Simulation summary

| formula | symmetry | method | result |
|---|---|---|---|
| Ba5P4 | Cmce, orthorhombic | r2SCAN+rVV10 | average Ba Bader charge 1.27 e; average P Bader charge -1.59 e |
| Eu2Ir3Ga9 | Cmcm, orthorhombic | r2SCAN meta-GGA | Eu 5d electron count per atom (filled states) 2.1; occupied Eu 5d band centre relative to EF -3.27 eV; Eu 4f electron count per atom (filled states) 6.7; occupied Eu 4f band centre relative to EF -0.36 eV; Ir 5d electron count per atom (filled states) 8.0; occupied Ir 5d band centre relative to EF -2.89 eV |